{"compound": "Cu4S3O", "space_group": "I-42m, tetragonal", "method": "PBEsol+DMFT", "largest persistent d-electron local moment in the paramagnet [μ_B]": 0.007, "maximum instantaneous local moment of a d shell [μ_B]": 0.405, "quasiparticle mass renormalization": 1.006}
{"compound": "Ga4BP4Sb", "space_group": "R3m", "system": "at 3 GPa", "method": "AM05", "density of electronic states g(E) within roughly 0.2 eV on either side of the Fermi level [states/eV per atom]": 0.118}